Calculated properties

| Compound | System | Functional | Remark | Result |
|---|---|---|---|---|
| low-density amorphous InGaZnO4 (5.24 g/cm³) | Zn atom (bonded to 4 O; 3.64 Å from the defect) at interstitial H (charge +1; as a hydroxyl; nearest metals In at 2.6 Å, In at 2.7 Å, In at 2.7 Å, Zn at 2.7 Å and Zn at 3.6 Å) | HSE06 on r2SCAN geometries | such values missed their lab check; a learned potential made the glass; the sign means little, as η is near 1 | ⁶⁷Zn NQCC (C_Q) 24.7 MHz |
| indium zinc oxide (amorphous, 1 In per 1 Zn) | Zn atom (bonded to 4 O; 2.29 Å from the defect) at interstitial H (charge -1; as H on metal; nearest metals In at 1.8 Å, Zn at 2.3 Å, Zn at 2.6 Å, Zn at 2.7 Å and In at 3.2 Å) | HSE06 on r2SCAN geometries | such values missed their lab check; a learned potential made the glass; usually not the lowest form at this charge | ⁶⁷Zn NQCC (C_Q) -21.7 MHz |
| amorphous In-Ga-Zn-O (In:Ga:Zn = 1:1:2) | Zn atom (bonded to 4 O; 3.47 Å from the defect) at an O vacancy (charge 0; the missing O was bonded to 1 In and 2 Zn; nearest metals In at 1.8 Å, Zn at 1.8 Å, Zn at 2.2 Å, Zn at 2.8 Å and In at 3.4 Å) | LAK on r2SCAN geometries | such values missed their lab check; a learned potential made the glass | ⁶⁷Zn NQCC (C_Q) 12.9 MHz |
| amorphous In-Ga-Zn oxide (In:Ga:Zn = 1:3:2) | Zn atom (bonded to 4 O at 1.92 to 2.00 Å), defect-free, quenched sample 3 | HSE06 on r2SCAN geometries | such values missed their lab check; a learned potential made the glass | ⁶⁷Zn NQCC (C_Q) 19.7 MHz |
| amorphous In-Ga-Zn-O (In:Ga:Zn = 3:1:2) | Zn atom (bonded to 5 O; to 4 O without the defect; 2.54 Å from the defect) at interstitial H (charge +1; as a hydroxyl; nearest metals In at 2.5 Å, Zn at 2.5 Å, Zn at 2.5 Å, Ga at 2.7 Å and Ga at 3.0 Å) | r2SCAN | such values missed their lab check; a learned potential made the glass | ⁶⁷Zn NQCC (C_Q) -10.4 MHz; EFG tensor asymmetry 0.67 |
| indium zinc oxide (amorphous, 1 In per 3 Zn) | Zn atom (bonded to 5 O; 3.37 Å from the defect) at an O vacancy (charge 0; the missing O was bonded to 1 In and 3 Zn; nearest metals In at 1.7 Å, Zn at 1.8 Å, Zn at 1.9 Å, Zn at 2.3 Å and Zn at 3.4 Å) | r2SCAN | such values missed their lab check; a learned potential made the glass | ⁶⁷Zn NQCC (C_Q) -13.3 MHz; EFG tensor asymmetry 0.41 |